Simulation summary

monoclinic Ba2HgSOBr2 (space group Cm, #8) by mBEEF (remark: doubtful: the cell and its end members may not have kept one structure) => enthalpy of mixing ΔH_mix from the C2/m end members Ba2HgO2Br2 and Ba2HgS2Br2 42.19 meV per atom